First-principles data

crystal  space group  theory  result
Nb4Ti5P  Cmcm, #63  r2SCAN  V/N 17 A^3/atom
SnMg2O4  P4122, #91  G0W0@r2SCAN, before the exciton  one-shot GW bandgap before subtracting the exciton binding energy 5.79 eV